Computed values

[r2SCAN meta-GGA] molecular O2 at an interstitial site in a-InGaZnO4, site bordering a void, geometry at charge 0: spin-triplet O2, one O without metal bonds, the other with d(O–Zn) = 2.46 Å (remark: a learned potential made the glass; not checked against measurements, and a related check on crystals missed; one site in one model): (2-/0) level's depth below the conduction band minimum = 0.52 eV, (-/0) level's depth below the conduction band minimum = 0.95 eV, (2-/-) level's depth below the conduction band minimum = 0.10 eV